First-principles data

Crystal & Symmetry & Functional & Formation energy [eV/atom] \\
\hline
Ca₃GaN₃ & P2₁/c, No. 14 & r2SCAN meta-GGA & -0.92 \\